At the r2SCAN + Landauer transport level, the W/Ti₂ON/W sandwich with bcc (110) leads and ~10 Å of melt-quenched Ti₂ON (mean across 3 small structures, listed from the bottom, parallel close-packed rows) (remark: this method missed its lab check on sharp joins of pure metals; a learned potential made the glass; the film has reacted with the leads) shows a RA product of 6.17 fΩ m².
According to PBEsol + SOC + Landauer transport, the (11-23)[1-100] symmetric tilt grain boundary in hcp Os (remark: the same calculation in r2SCAN missed its lab check) has a RA product of 0.793 fΩ m², an average reflection probability R of 52.3 % and a G/A (Landauer) of 0.6600 ×10¹⁵ S/m².
At the PBEsol + SOC + Landauer transport level, the hcp Ru(0001) / C40 TaSi2(0001) junction (from bottom to top, 3:1 cell coincidence, strain no more than 1%, close-packed rows aligned) (remark: the same calculation in r2SCAN missed its lab check on sharp joins of pure metals; an idealized interface) shows a RA product of 3.20 fΩ m², an electron reflection coefficient R (mean), bottom Ru side incidence of 87.7 %, a mean electron reflection probability, upper TaSi₂ side of 41.4 % and a G/A (Landauer) of 0.2017 ×10¹⁵ S/m².
According to LAK + Landauer transport, the twin boundary on (213) in C11b MoSi₂ (remark: the same calculation in r2SCAN missed its lab check on pure metals' clean boundaries; sensitive to the cell, as the crystal has few channels) has a RA product of 22.3 fΩ m², an average reflection probability R of 72.1 % and a G/A (Landauer) of 0.03233 ×10¹⁵ S/m².
According to PBEsol + Landauer transport, the Σ67 (972)[-111] symmetric tilt grain boundary in fcc Rh (remark: the same calculation in r2SCAN missed its lab check) has a RA product of 0.366 fΩ m², an average reflection probability R of 45.7 % and a G/A (Landauer) of 1.247 ×10¹⁵ S/m².
At the LDA + Landauer transport level, the bcc Mo(110) / 15 atomic planes of O-terminated monoclinic MoO2(010) / bcc Mo(110) junction (stacking sequence from the bottom, 12:3:12 surface-cell match, coherency strain at most 2.8%, relative azimuthal rotation of close-packed rows between neighbours 12° then 12°) (remark: the same calculation in r2SCAN missed its lab check on sharp joins of pure metals; an idealized interface; a layer is distorted or partly rebuilt; its magnetic state is unsure) shows a RA product of 4.40 fΩ m², an average reflection probability R of 84.5 % and a G/A (Landauer) of 0.1920 ×10¹⁵ S/m².
According to PBEsol + Landauer transport, the (1̄ 0 2)//(0 2 1̄) asymmetric boundary (113°) in MnP-structured NiSi (remark: the same calculation in r2SCAN missed its lab check on pure metals' clean boundaries) has a RA product of 2.09 fΩ m², an electron reflection coefficient R (mean), (1̄ 0 2) side incidence of 54.9 %, an electron reflection coefficient R (mean), (0 2 1̄) side incidence of 54.0 % and a G/A (Landauer) of 0.2609 ×10¹⁵ S/m².
According to LAK + Landauer transport, the bcc W(110)/Si (12.3 atoms/nm²)/bcc W(110) interface (written bottom/top, parallel close-packed rows) (remark: the same calculation in r2SCAN missed its lab check on sharp joins of pure metals; an idealized interface) has a RA product of 1.93 fΩ m², an average reflection probability R of 57.3 % and a G/A (Landauer) of 0.2972 ×10¹⁵ S/m².
At the LAK + Landauer transport level, the Σ83 (735)[11-2] symmetric tilt grain boundary in fluorite CoSi2 (remark: the same calculation in r2SCAN missed its lab check on pure metals' clean boundaries; may depend on the cell's size) shows a RA product of 1.69 fΩ m², an average reflection probability R of 57.6 % and a G/A (Landauer) of 0.3415 ×10¹⁵ S/m².
According to LAK + Landauer transport, the asymmetric 57° (6 1̄ 5̄ 9̄)/(2̄ 5 3̄ 1̄1) grain boundary in hcp Ru (remark: the same calculation in r2SCAN missed its lab check) has a RA product of 0.694 fΩ m², an electron reflection coefficient R (mean), (6 1̄ 5̄ 9̄) side incidence of 54.2 %, an electron reflection coefficient R (mean), (2̄ 5 3̄ 1̄1) side incidence of 55.5 % and a G/A (Landauer) of 0.7906 ×10¹⁵ S/m².
At the PBEsol + Landauer transport level, the Ti(hcp)/Ru(hcp) interface in the (0001)/(0001) orientation (listed bottom to top, common cell with 13:16 surface unit cells, peak strain 1.1%, successive crystals' close-packed directions rotated 14°) (remark: the same calculation in r2SCAN missed its lab check; an idealized interface; may not be converged) shows a RA product of 1.62 fΩ m², an electron reflection coefficient R (mean), bottom Ti side incidence of 44.3 %, an average electron reflection coefficient, incident from the top Ru of 77.8 % and a G/A (Landauer) of 0.3760 ×10¹⁵ S/m².
At the r2SCAN + Landauer transport level, the bcc Mo(110) / C11b MoSi2(110) junction (listed from the bottom up, matched at 10:4 surface cells, strained by up to 0.7%, each crystal's close-packed rows turned from the last one's by 4°) (remark: this method missed its lab check on sharp joins of pure metals; an idealized interface; sensitive to the cell, as the crystal has few channels) shows a RA product of 9.38 fΩ m², an electron reflection coefficient R (mean), bottom Mo side incidence of 93.9 %, a mean electron reflection probability, upper MoSi₂ side of 37.7 % and a G/A (Landauer) of 0.07016 ×10¹⁵ S/m².
According to r2SCAN + Landauer transport, the Σ57 (227)[1-10] symmetric tilt grain boundary in CsCl-type RhAl (remark: this method missed its lab check on pure metals' clean boundaries; may not be converged) has a RA product of 2.53 fΩ m², an average reflection probability R of 53.0 % and a G/A (Landauer) of 0.2094 ×10¹⁵ S/m².
At the PBEsol + Landauer transport level, the Σ3 (111)[1-10] symmetric tilt grain boundary in bcc Nb (remark: the same calculation in r2SCAN missed its lab check; a lower structure of the clean boundary exists) shows a RA product of 0.424 fΩ m², an average reflection probability R of 44.6 % and a G/A (Landauer) of 1.051 ×10¹⁵ S/m².
At the PBEsol + SOC + Landauer transport level, the W2N (fcc metal with ordered N in half of its octahedral holes)(001) / bcc Mo(110) junction (listed bottom to top, common cell with 3:8 surface unit cells, peak strain 2%, successive crystals' close-packed directions rotated 8°) (remark: the same calculation in r2SCAN missed its lab check on sharp joins of pure metals; an idealized interface; may not be converged; a lower structure may exist) shows a RA product of 3.16 fΩ m², a mean electron reflection probability 1 − ⟨T⟩, incident from the bottom W₂N lead of 66.9 %, an average electron reflection coefficient, incident from the top Mo of 80.5 % and a G/A (Landauer) of 0.2332 ×10¹⁵ S/m².
According to LAK + Landauer transport, the asymmetric 42° grain boundary (1 0 0)/(3 2 0) in δ-Ni2Si (remark: the same calculation in r2SCAN missed its lab check on pure metals' clean boundaries; may depend on the cell's size; a form of nearly equal energy has another resistance) has a RA product of 1.99 fΩ m², an electron reflection coefficient R (mean), (1 0 0) side incidence of 56.9 %, an electron reflection coefficient R (mean), (3 2 0) side incidence of 56.6 % and a G/A (Landauer) of 0.2850 ×10¹⁵ S/m².
According to LAK + Landauer transport, the Σ13 [1̄11](431) symmetrical tilt grain boundary in fcc iridium (remark: the same calculation in r2SCAN missed its lab check) has a RA product of 0.681 fΩ m², an average reflection probability R of 57.4 % and a G/A (Landauer) of 0.8435 ×10¹⁵ S/m².
At the PBEsol + SOC + Landauer transport level, the twin boundary on (211) in C11b WSi₂ (remark: the same calculation in r2SCAN missed its lab check on pure metals' clean boundaries; sensitive to the cell, as the crystal has few channels) shows a RA product of 12.1 fΩ m², an average reflection probability R of 62.7 % and a G/A (Landauer) of 0.05173 ×10¹⁵ S/m².
At the LAK + Landauer transport level, the asymmetric 61.9° grain boundary (1 -5 5)/(-7 -1 1) (Σ17) in A15 Mo3Al (remark: the same calculation in r2SCAN missed its lab check on pure metals' clean boundaries; may depend on the cell's size; may not be converged) shows a RA product of 2.85 fΩ m², an electron reflection coefficient R (mean), (1 5̄ 5) side incidence of 58.2 %, an electron reflection coefficient R (mean), (7̄ 1̄ 1) side incidence of 63.0 % and a G/A (Landauer) of 0.2126 ×10¹⁵ S/m².
At the PBEsol + SOC + Landauer transport level, the bcc Mo(110) / 7.1 F atoms per nm² / bcc W(110) junction (bottom layer first, strain at most 0.3%, close-packed rows parallel) (remark: the same calculation in r2SCAN missed its lab check on sharp joins of pure metals; an idealized interface) shows a RA product of 1.29 fΩ m², an electron reflection coefficient R (mean), bottom Mo side incidence of 64.2 %, an average electron reflection coefficient, incident from the top W of 44.2 % and a G/A (Landauer) of 0.4198 ×10¹⁵ S/m².
At the PBEsol + Landauer transport level, the C54 TiSi2(001) / 7.7 C atoms per nm² / bcc Mo(110) junction (listed from the bottom up, matched at 4:11 surface cells, strained by up to 2%, each crystal's close-packed rows turned from the last one's by 13°, with a the shortest axis and c the longest) (remark: the same calculation in r2SCAN missed its lab check on sharp joins of pure metals; an idealized interface; a lower structure may exist) shows a RA product of 1.95 fΩ m², a mean electron reflection probability 1 − ⟨T⟩, incident from the bottom TiSi₂ lead of 43.0 %, an average electron reflection coefficient, incident from the top Mo of 74.6 % and a G/A (Landauer) of 0.3023 ×10¹⁵ S/m².
At the PBEsol + SOC + Landauer transport level, the (31-41) twin boundary in WC-type WC (remark: the same calculation in r2SCAN missed its lab check on pure metals' clean boundaries) shows a RA product of 7.77 fΩ m², an average reflection probability R of 68.1 % and a G/A (Landauer) of 0.08768 ×10¹⁵ S/m².
According to PBEsol + Landauer transport, fcc Cu(111) leads across roughly 10 Å of liquid-quenched W₂C (energetically lowest of 3 small configurations, bottom layer first, close-packed directions parallel, twinned leads) (remark: the same calculation in r2SCAN missed its lab check on sharp joins of pure metals; a learned potential made the glass) has a RA product of 2.24 fΩ m², an average reflection probability R of 71.4 % and a G/A (Landauer) of 0.3187 ×10¹⁵ S/m².
At the r2SCAN + Landauer transport level, the fcc Cu(111) / Pnma Rh2Si(010) junction (from bottom to top, 14:2 cell coincidence, strain no more than 2.7%, close-packed rows aligned) (remark: this method missed its lab check on sharp joins of pure metals; an idealized interface) shows a RA product of 2.06 fΩ m², an electron reflection coefficient R (mean), bottom Cu side incidence of 74.9 %, a mean electron reflection probability, upper Rh₂Si side of 40.5 % and a G/A (Landauer) of 0.2796 ×10¹⁵ S/m².
According to PBEsol + Landauer transport, the Rh2Si-terminated MnP-type RhSi(101) / 7 atomic planes of Ta-terminated rock-salt TaN(111) / Rh2Si-terminated MnP-type RhSi(101) junction (listed from the bottom up, matched at 4:12:4 surface cells, strained by up to 3.1%, each crystal's close-packed rows turned from the last one's by 11° then 11°, the two leads aligned) (remark: the same calculation in r2SCAN missed its lab check on sharp joins of pure metals; an idealized interface; a layer is distorted or partly rebuilt; sensitive to the cell, as the crystal has few channels) has a RA product of 18.9 fΩ m², an average reflection probability R of 78.1 % and a G/A (Landauer) of 0.04135 ×10¹⁵ S/m².
At the PBEsol + Landauer transport level, the Σ15 (5-12)[11-2] symmetric tilt grain boundary in CsCl-type NiAl (remark: the same calculation in r2SCAN missed its lab check on pure metals' clean boundaries) shows a RA product of 0.531 fΩ m², an average reflection probability R of 35.1 % and a G/A (Landauer) of 0.6606 ×10¹⁵ S/m².
At the r2SCAN + Landauer transport level, the contact between the (111) face of face-centered cubic rhodium and the (110) face of MoSi₂ in space group C11b (from bottom to top, 3:1 cell coincidence, strain no more than 1.6%, close-packed rows aligned) (remark: this method missed its lab check on sharp joins of pure metals; an idealized interface; sensitive to the cell, as the crystal has few channels; it has moments that may be an artifact) shows a RA product of 12.7 fΩ m², an electron reflection coefficient R (mean), bottom Rh side incidence of 97.4 %, a mean electron reflection probability, upper MoSi₂ side of 49.8 % and a G/A (Landauer) of 0.05790 ×10¹⁵ S/m².
At the PBEsol + SOC + Landauer transport level, the Σ17 (223)[1-10] symmetric tilt grain boundary in bcc Ta (remark: the same calculation in r2SCAN missed its lab check; may depend on the cell's size) shows a RA product of 0.586 fΩ m², an average reflection probability R of 50.7 % and a G/A (Landauer) of 0.8657 ×10¹⁵ S/m².
At the LAK + Landauer transport level, an Ru(0001)/a-W₅Si₃/Ru(0001) sandwich with a roughly 10 Å melt-quenched W₅Si₃ layer between hcp Ru electrodes (minimum-energy sample out of 3 small ones, bottom layer first, close-packed directions ∥) (remark: the same calculation in r2SCAN missed its lab check on sharp joins of pure metals; a learned potential made the glass) shows a RA product of 2.65 fΩ m², an average reflection probability R of 81.8 % and a G/A (Landauer) of 0.3085 ×10¹⁵ S/m².
At the PBEsol + Landauer transport level, Os₂Al₃-structured Ru₂Al₃(110) on both sides of 8 O atoms per square nanometre (written bottom/top, parallel close-packed rows) (remark: the same calculation in r2SCAN missed its lab check on sharp joins of pure metals; an idealized interface; its magnetic state is unsure; a lower structure may exist) shows a RA product of 6.06 fΩ m², an average reflection probability R of 75.9 % and a G/A (Landauer) of 0.1253 ×10¹⁵ S/m².
At the LAK + Landauer transport level, the Σ19 (331)[1-10] symmetric tilt grain boundary in fluorite NiSi2 (remark: the same calculation in r2SCAN missed its lab check on pure metals' clean boundaries) shows a RA product of 2.13 fΩ m², an average reflection probability R of 53.2 % and a G/A (Landauer) of 0.2496 ×10¹⁵ S/m².
According to LAK + Landauer transport, the Σ29 (423)[11-2] symmetric tilt grain boundary in rock-salt TiN (remark: the same calculation in r2SCAN missed its lab check on pure metals' clean boundaries) has a RA product of 1.16 fΩ m², an average reflection probability R of 60.1 % and a G/A (Landauer) of 0.5193 ×10¹⁵ S/m².